formula & symmetry & system & method & remark & result \\
\hline
Cd2Se3Zn & Imm2 & antisite Zn on the Cd sublattice, in the growth that favours it most & r2SCAN+rVV10 with HSE06 band edges & - & formation energy with Fermi level in mid gap 0.04 eV \\
BaO6PdW & P312 & (0001) facet, terminated by half a plane of Ba, with 3 O beneath & r²SCAN & - & outer atoms move out from slab middle (Ba) -0.48 Å \\
B2Ir3Sc & P6/mmm & (0001) facet, terminated by half a plane of ScB2, with 3 Ir beneath & r²SCAN & - & tensile surface stress averaged over directions 5.9 N/m \\
Ni0.75Mg1.25V2O7 & P21/c & random alloy & r2SCAN+U & - & volume 11.6 Å³/atom \\
YPt2In & P63/mmc & (0001) surface, ending in Pt over In and, on the other side, ending in Y over Pt & r²SCAN & - & mean surface energy 1.38 J/m²; mean tensile surface stress averaged over directions 0.3 N/m \\
alpha-aluminum oxide & - & La incorporated on the Al sublattice adjacent to Ge incorporated on the Al sublattice & HSE06 & - & metastable transition level above valence band (+1/0) 6.14 eV; metastable transition level below conduction band (+1/0) 1.97 eV; metastable transition level above valence band (0/-1) 5.11 eV; metastable transition level below conduction band (0/-1) 2.99 eV; metastable transition level above valence band (-1/-2) 7.55 eV; metastable transition level below conduction band (-1/-2) 0.55 eV \\
wurtzite GaN & P63mc & F on N's site next to Fe on Ga's site & HSE06 & - & net spin moment (charge +2) 5 μB; net spin moment (charge +1) 4 μB \\
3C-silicon carbide & - & interstitial Pt & DD-RSH-CAM & further charges may be stable & transition level above valence band (+2/+1) 0.99 eV; transition level below conduction band (+2/+1) 1.46 eV; transition level above valence band (+1/0) 1.36 eV; transition level below conduction band (+1/0) 1.09 eV \\